vapor-phase conversion of TaF₅ to Ta(CH₃C(O)O)F₄ by protonolysis with CH₃C(O)OH (byproduct HF) by transition-state theory with Eckart tunneling on ωB97M-V//ωB97X-D3(BJ) (remark: this method missed its lab check on rates; overstated, as the saddle lies below the reactants) → log10 of the per-collision reaction probability at 100 °C in the high-pressure limit -2.9, log10 of the per-collision reaction probability at 200 °C in the high-pressure limit -3.5, log10 of the per-collision reaction probability at 300 °C in the high-pressure limit -3.8, log10 of the per-collision reaction probability at 400 °C in the high-pressure limit -4.1